Simulation summary

## V-substituted SiGe (F-43m, Ge-site dopant fraction 6.25%, dopant concentration 1.5×10²¹ cm⁻³), long-range-ordered alloy, regularly spaced neutral dopants, constrained to the pristine r2SCAN cell, no SO coupling
r2SCAN results
remark: not checked against measurements
mean energy of the minority-spin V d level in the conduction band (above the valence band edge): 1.92 eV
bottom of the minority-spin V d level in the conduction band (above the valence band edge): 0.89 eV
top of the minority-spin V d level in the conduction band (above the valence band edge): 2.57 eV
filling of the minority-spin V d level in the conduction band: 0.0 %
share on V of the minority-spin V d level in the conduction band: 43 %